[r2SCAN with spin–orbit coupling] black P (Cmce), electron transport (remark: The undoped crystal's own electrons and holes change the coefficient by 10 μV/K or more up to 10¹⁹ per cm³ at 300 K, up to 10¹⁹ at 600 K and up to 10²⁰ at 900 K, and the second set's often at heavier doping and lower temperature too. Those values hang on the gap, and on giving electrons and holes the same relaxation time. r2SCAN can close a real gap. HSE06 gives these bands a gap of 0.41 eV): maximum power factor per unit relaxation time (PF/τ) for Seebeck magnitudes ≥ 100 μV/K at 300 K = 2.1 ×10¹⁰ W/(m K² s), maximum power factor per unit relaxation time (PF/τ) for Seebeck magnitudes ≥ 100 μV/K at 600 K = 38 ×10¹⁰ W/(m K² s)
[r2SCAN with spin–orbit coupling] FePS (P2_1/c), holes (remark: The undoped crystal's own electrons and holes change the coefficient by 10 μV/K or more up to 10¹⁹ per cm³ at 600 K and up to 10²⁰ at 900 K, and the second set's often at heavier doping and lower temperature too. Those values, of which some even have their sign reversed, hang on the gap, and on giving electrons and holes the same relaxation time. r2SCAN usually makes a gap too narrow): largest ratio of power factor to scattering time at 300 K = 28 ×10¹⁰ W/(m K² s), largest ratio of power factor to scattering time at 600 K = 41 ×10¹⁰ W/(m K² s), largest ratio of power factor to scattering time at 900 K = 42 ×10¹⁰ W/(m K² s)
[HSE06 with spin–orbit coupling] Ag2HfAs2O6 (C2/m), holes: largest ratio of power factor to scattering time at 300 K = 4.3 ×10¹⁰ W/(m K² s), largest ratio of power factor to scattering time at 600 K = 12 ×10¹⁰ W/(m K² s), largest ratio of power factor to scattering time at 900 K = 19 ×10¹⁰ W/(m K² s)
[r2SCAN with spin–orbit coupling] TiRuSi (Pnma), holes (remark: The undoped crystal's own electrons and holes change the coefficient by 10 μV/K or more up to 10²¹ per cm³ at 300 K, up to 10²¹ at 600 K and up to 10²¹ at 900 K, and the second set's often at heavier doping and lower temperature too. Those values, of which some even have their sign reversed, hang on the overlap, and on giving electrons and holes the same relaxation time. HSE06 gives these bands no gap): largest ratio of power factor to scattering time at 300 K = 0.27 ×10¹⁰ W/(m K² s), largest ratio of power factor to scattering time at 600 K = 1.0 ×10¹⁰ W/(m K² s), largest ratio of power factor to scattering time at 900 K = 0.69 ×10¹⁰ W/(m K² s)
[r2SCAN with spin–orbit coupling] WO2F2 (Pmc21), electrons: largest ratio of power factor to scattering time at 300 K = 9.7 ×10¹⁰ W/(m K² s), largest ratio of power factor to scattering time at 600 K = 19 ×10¹⁰ W/(m K² s), largest ratio of power factor to scattering time at 900 K = 28 ×10¹⁰ W/(m K² s)
[r2SCAN with spin–orbit coupling] NaYO2 (C2/c), holes: largest ratio of power factor to scattering time at 300 K = 16 ×10¹⁰ W/(m K² s), largest ratio of power factor to scattering time at 600 K = 21 ×10¹⁰ W/(m K² s), largest ratio of power factor to scattering time at 900 K = 22 ×10¹⁰ W/(m K² s)
[r2SCAN with spin–orbit coupling] C10H8AgClN2 (C2/c), holes: largest ratio of power factor to scattering time at 300 K = 18 ×10¹⁰ W/(m K² s), largest ratio of power factor to scattering time at 600 K = 26 ×10¹⁰ W/(m K² s), largest ratio of power factor to scattering time at 900 K = 29 ×10¹⁰ W/(m K² s)
[HSE06 with spin–orbit coupling] LaCuTeS (P2_1/c), electron transport: largest ratio of power factor to scattering time at 300 K = 4.1 ×10¹⁰ W/(m K² s), largest ratio of power factor to scattering time at 600 K = 11 ×10¹⁰ W/(m K² s), largest ratio of power factor to scattering time at 900 K = 18 ×10¹⁰ W/(m K² s)
[r2SCAN with spin–orbit coupling] MgGa2SiAs4 (I-42m), holes: maximum power factor per unit relaxation time (PF/τ) for Seebeck magnitudes ≥ 100 μV/K at 300 K = 8.7 ×10¹⁰ W/(m K² s), maximum power factor per unit relaxation time (PF/τ) for Seebeck magnitudes ≥ 100 μV/K at 600 K = 35 ×10¹⁰ W/(m K² s)
[r2SCAN with spin–orbit coupling] kappa-Ga2O3, holes (remark: The holes are so heavy that they may hop rather than move in bands, which the calculation assumes): largest ratio of power factor to scattering time at 300 K = 6.9 ×10¹⁰ W/(m K² s), largest ratio of power factor to scattering time at 600 K = 7.7 ×10¹⁰ W/(m K² s), largest ratio of power factor to scattering time at 900 K = 8.4 ×10¹⁰ W/(m K² s)
[r2SCAN with spin–orbit coupling] MgMoN2 (P63/mmc), electrons (remark: The undoped crystal's own electrons and holes change the coefficient by 10 μV/K or more up to 10¹⁹ per cm³ at 900 K, and the second set's often at heavier doping and lower temperature too. Those values hang on the gap, and on giving electrons and holes the same relaxation time. r2SCAN usually makes a gap too narrow. HSE06 gives these bands a gap of 1.24 eV): largest ratio of power factor to scattering time at 300 K = 22 ×10¹⁰ W/(m K² s), largest ratio of power factor to scattering time at 600 K = 42 ×10¹⁰ W/(m K² s), largest ratio of power factor to scattering time at 900 K = 67 ×10¹⁰ W/(m K² s)
[r2SCAN with spin–orbit coupling] Zr2Pd2InSb (I-42d), electron transport (remark: The undoped crystal's own electrons and holes change the coefficient by 10 μV/K or more up to 10¹⁸ per cm³ at 600 K and up to 10¹⁹ at 900 K, and the second set's often at heavier doping and lower temperature too. Those values hang on the gap, and on giving electrons and holes the same relaxation time. HSE06 gives these bands a gap of 0.63 eV): largest ratio of power factor to scattering time at 300 K = 14 ×10¹⁰ W/(m K² s), largest ratio of power factor to scattering time at 600 K = 33 ×10¹⁰ W/(m K² s), largest ratio of power factor to scattering time at 900 K = 53 ×10¹⁰ W/(m K² s)
[r2SCAN with spin–orbit coupling] BaPdF4 (I4/mcm), holes (remark: The undoped crystal's own electrons and holes change the coefficient by 10 μV/K or more up to 10¹⁸ per cm³ at 900 K, and the second set's often at heavier doping and lower temperature too. Those values hang on the gap, and on giving electrons and holes the same relaxation time. r2SCAN usually makes a gap too narrow. HSE06 gives these bands a gap of 3.75 eV; The holes are so heavy that they may hop rather than move in bands, which the calculation assumes): largest ratio of power factor to scattering time at 300 K = 7.3 ×10¹⁰ W/(m K² s), largest ratio of power factor to scattering time at 600 K = 4.7 ×10¹⁰ W/(m K² s), largest ratio of power factor to scattering time at 900 K = 3.3 ×10¹⁰ W/(m K² s)
[r2SCAN with spin–orbit coupling] Bi3AsS6 (Cmc21), electrons (remark: The undoped crystal's own electrons and holes change the coefficient by 10 μV/K or more up to 10¹⁸ per cm³ at 900 K, and the second set's often at heavier doping and lower temperature too. Those values hang on the gap, and on giving electrons and holes the same relaxation time. r2SCAN usually makes a gap too narrow. HSE06 gives these bands a gap of 1.38 eV): largest ratio of power factor to scattering time at 300 K = 13 ×10¹⁰ W/(m K² s), largest ratio of power factor to scattering time at 600 K = 17 ×10¹⁰ W/(m K² s), largest ratio of power factor to scattering time at 900 K = 18 ×10¹⁰ W/(m K² s)
[r2SCAN with spin–orbit coupling] CoAuSe2 (R-3m), holes (remark: The undoped crystal's own electrons and holes change the coefficient by 10 μV/K or more up to 10²⁰ per cm³ at 300 K, up to 10²⁰ at 600 K and up to 10²¹ at 900 K, and the second set's often at heavier doping and lower temperature too. Those values, of which some even have their sign reversed, hang on the overlap, and on giving electrons and holes the same relaxation time. r2SCAN can close a real gap. HSE06 gives these bands a gap of 0.36 eV): largest ratio of power factor to scattering time at 300 K = 3.0 ×10¹⁰ W/(m K² s), largest ratio of power factor to scattering time at 600 K = 9.5 ×10¹⁰ W/(m K² s), largest ratio of power factor to scattering time at 900 K = 13 ×10¹⁰ W/(m K² s)
[HSE06 with spin–orbit coupling] GeS (P4/nmm), holes: maximum power factor per unit relaxation time (PF/τ) for Seebeck magnitudes ≥ 100 μV/K at 300 K = 13 ×10¹⁰ W/(m K² s)
[r2SCAN with spin–orbit coupling] ordered Cd0.75Zn0.25Te (P-43m), holes: maximum power factor per unit relaxation time (PF/τ) for Seebeck magnitudes ≥ 100 μV/K at 900 K = 33 ×10¹⁰ W/(m K² s)
[HSE06 with spin–orbit coupling] 1T-HfS2, electron transport: largest ratio of power factor to scattering time at 300 K = 31 ×10¹⁰ W/(m K² s), largest ratio of power factor to scattering time at 600 K = 79 ×10¹⁰ W/(m K² s), largest ratio of power factor to scattering time at 900 K = 120 ×10¹⁰ W/(m K² s)
[r2SCAN with spin–orbit coupling] K2Au2P2Se6 (C2/m), holes (remark: The undoped crystal's own electrons and holes change the coefficient by 10 μV/K or more up to 10¹⁸ per cm³ at 900 K, and the second set's often at heavier doping and lower temperature too. Those values hang on the gap, and on giving electrons and holes the same relaxation time. r2SCAN usually makes a gap too narrow. HSE06 gives these bands a gap of 1.74 eV): largest ratio of power factor to scattering time at 300 K = 11 ×10¹⁰ W/(m K² s), largest ratio of power factor to scattering time at 600 K = 21 ×10¹⁰ W/(m K² s), largest ratio of power factor to scattering time at 900 K = 28 ×10¹⁰ W/(m K² s)
[r2SCAN with spin–orbit coupling] Sr2CaAs2 (Ibam), holes: maximum power factor per unit relaxation time (PF/τ) for Seebeck magnitudes ≥ 100 μV/K at 300 K = 5.8 ×10¹⁰ W/(m K² s)
[r2SCAN with spin–orbit coupling] Ag3SbS4 (I-42m), holes (remark: The undoped crystal's own electrons and holes change the coefficient by 10 μV/K or more up to 10¹⁹ per cm³ at 600 K and up to 10¹⁹ at 900 K, and the second set's often at heavier doping and lower temperature too. Those values, of which some even have their sign reversed, hang on the gap, and on giving electrons and holes the same relaxation time. r2SCAN usually makes a gap too narrow. HSE06 gives these bands a gap of 1.16 eV): largest ratio of power factor to scattering time at 300 K = 26 ×10¹⁰ W/(m K² s), largest ratio of power factor to scattering time at 600 K = 59 ×10¹⁰ W/(m K² s), largest ratio of power factor to scattering time at 900 K = 73 ×10¹⁰ W/(m K² s)
[r2SCAN with spin–orbit coupling] Ca6SnO8 (Fm-3m), electron transport: largest ratio of power factor to scattering time at 300 K = 2.7 ×10¹⁰ W/(m K² s), largest ratio of power factor to scattering time at 600 K = 7.4 ×10¹⁰ W/(m K² s), largest ratio of power factor to scattering time at 900 K = 13 ×10¹⁰ W/(m K² s)
[HSE06 with spin–orbit coupling] β-Zn2P2O7 (C2/m), electrons: largest ratio of power factor to scattering time at 300 K = 2.7 ×10¹⁰ W/(m K² s), largest ratio of power factor to scattering time at 600 K = 7.6 ×10¹⁰ W/(m K² s), largest ratio of power factor to scattering time at 900 K = 14 ×10¹⁰ W/(m K² s)
[HSE06 with spin–orbit coupling] Sr3Lu2O6 (I4/mmm), electron transport: largest ratio of power factor to scattering time at 300 K = 4.3 ×10¹⁰ W/(m K² s), largest ratio of power factor to scattering time at 600 K = 13 ×10¹⁰ W/(m K² s), largest ratio of power factor to scattering time at 900 K = 25 ×10¹⁰ W/(m K² s)
[r2SCAN with spin–orbit coupling] barite-type BaBeF4, electron transport: largest ratio of power factor to scattering time at 300 K = 3.1 ×10¹⁰ W/(m K² s), largest ratio of power factor to scattering time at 600 K = 8.3 ×10¹⁰ W/(m K² s), largest ratio of power factor to scattering time at 900 K = 14 ×10¹⁰ W/(m K² s)
[r2SCAN with spin–orbit coupling] Cs2TeI6 (Fm-3m), holes (remark: The undoped crystal's own electrons and holes change the coefficient by 10 μV/K or more up to 10¹⁸ per cm³ at 900 K, and the second set's often at heavier doping and lower temperature too. Those values hang on the gap, and on giving electrons and holes the same relaxation time. r2SCAN usually makes a gap too narrow. HSE06 gives these bands a gap of 1.58 eV): largest ratio of power factor to scattering time at 300 K = 18 ×10¹⁰ W/(m K² s), largest ratio of power factor to scattering time at 600 K = 25 ×10¹⁰ W/(m K² s), largest ratio of power factor to scattering time at 900 K = 27 ×10¹⁰ W/(m K² s)
[HSE06 with spin–orbit coupling] Zr2Al4C5 (R-3m), electrons: largest ratio of power factor to scattering time at 300 K = 0.89 ×10¹⁰ W/(m K² s), largest ratio of power factor to scattering time at 600 K = 2.9 ×10¹⁰ W/(m K² s), largest ratio of power factor to scattering time at 900 K = 6.2 ×10¹⁰ W/(m K² s)
[HSE06 with spin–orbit coupling] Rb2KYF6 (P21/c), holes (remark: The holes are so heavy that they may hop rather than move in bands, which the calculation assumes): largest ratio of power factor to scattering time at 300 K = 3.0 ×10¹⁰ W/(m K² s), largest ratio of power factor to scattering time at 600 K = 3.3 ×10¹⁰ W/(m K² s), largest ratio of power factor to scattering time at 900 K = 3.4 ×10¹⁰ W/(m K² s)
[r2SCAN with spin–orbit coupling] Zr3Sn2S8 (C2/m), electron transport (remark: The undoped crystal's own electrons and holes change the coefficient by 10 μV/K or more up to 10¹⁸ per cm³ at 600 K and up to 10¹⁹ at 900 K, and the second set's often at heavier doping and lower temperature too. Those values hang on the gap, and on giving electrons and holes the same relaxation time. r2SCAN usually makes a gap too narrow. HSE06 gives these bands a gap of 1.03 eV): largest ratio of power factor to scattering time at 300 K = 6.5 ×10¹⁰ W/(m K² s), largest ratio of power factor to scattering time at 600 K = 18 ×10¹⁰ W/(m K² s), largest ratio of power factor to scattering time at 900 K = 29 ×10¹⁰ W/(m K² s)
[HSE06 with spin–orbit coupling] CuGeAsS (R3m), electrons: maximum power factor per unit relaxation time (PF/τ) for Seebeck magnitudes ≥ 100 μV/K at 300 K = 9.3 ×10¹⁰ W/(m K² s)
[HSE06 with spin–orbit coupling] Ba3Sb2O6 (P-1), holes (remark: The holes are so heavy that they may hop rather than move in bands, which the calculation assumes): largest ratio of power factor to scattering time at 300 K = 2.3 ×10¹⁰ W/(m K² s), largest ratio of power factor to scattering time at 600 K = 1.8 ×10¹⁰ W/(m K² s), largest ratio of power factor to scattering time at 900 K = 1.5 ×10¹⁰ W/(m K² s)
[HSE06 with spin–orbit coupling] C2H6BaN8O4 (C2/c), holes (remark: The holes are so heavy that they may hop rather than move in bands, which the calculation assumes): largest ratio of power factor to scattering time at 300 K = 8.0 ×10¹⁰ W/(m K² s), largest ratio of power factor to scattering time at 600 K = 9.8 ×10¹⁰ W/(m K² s), largest ratio of power factor to scattering time at 900 K = 10 ×10¹⁰ W/(m K² s)